## reaction Hf(N(CH3)2)3N* → Hf(N(CH3)2)2N* + N(CH3)2* on Hf/N-terminated HfN(100)
RPBE//rev-vdW-DF2 results
remark: this method puts whole depositions too far uphill; the program warned about an electronic state
ΔE of reaction with adsorbates at infinite separation: 0.35 eV

## the reaction Ti(CH3CH(CH3)O)2(NH2)* → Ti(CH3CH(CH3)OH)(CH3CH(CH3)O)(NH)* on N/Ti-terminated TiN(100)
optB88-vdW//rev-vdW-DF2 results
remark: this method puts whole depositions too far uphill
ΔE of reaction with adsorbates at infinite separation: 1.68 eV

## reaction Ru(Me-amd)2* → Ru(Me-amd)* + Me-amd* on Ru(10-11), Me-amd: N,N'-dimethylacetamidinate
RPBE//rev-vdW-DF2 results
remark: this method puts whole depositions too far uphill
ΔE of reaction with adsorbates at infinite separation: -0.09 eV

## the reaction CH3O* → HCHO* + H* on Ir(111)
r²SCAN+rVV10//rev-vdW-DF2 results
remark: not checked against measurements
ΔE of reaction with adsorbates at infinite separation: -0.44 eV

## splitting of chemisorbed SiH₄ into adsorbed SiH₃ and a hydrogen adatom on Si-terminated WSi₂(112) with the tetragonal structure
optB88-vdW//rev-vdW-DF2 results
remark: not checked against measurements
ΔE of reaction with adsorbates at infinite separation: -1.15 eV

## elementary step N₂H₄* → NH₂NH* + H* on O-covered Mo(110) with 8.0 preadsorbed O atoms per nm², simulation cell of 1.12 nm² in the surface plane
RPBE//rev-vdW-DF2 results
remark: not checked against measurements
ΔE of reaction with adsorbates at infinite separation: -0.58 eV

## reaction Al(N(CH3)2)(EtCp)* → Al(N(CH3)2)* + (EtCp)* on Al/Ir-terminated IrAl(110)
r²SCAN+rVV10//rev-vdW-DF2 results
remark: this method puts whole depositions too far uphill
ΔE of reaction with adsorbates at infinite separation: 0.05 eV

## amorphous MoO3 with 4.1 OH per nm² (a model of molybdenum's native oxide), reaction O-H* + Hf(NMe2)4 → O-Hf(NMe2)3* + HNMe2 (Hf(NMe2)4 = tetrakis(dimethylamido)hafnium) at a full inhibitor layer of ethanol (bound by EtOH + OH* → C2H5O* + H2O; 3.4 per nm²), less one molecule per cell,, 1.46 nm² cell
rev-vdW-DF2//r²SCAN+rVV10 results
remark: not checked against measurements; may be too low, as electrons probably enter the slab's coarsely sampled conduction band; one patch of a glass that a learned potential made
reaction energy with the products still adsorbed, referenced to the separated reactants: -2.65 eV
ΔE_rxn (separated reactants → separated products): -1.63 eV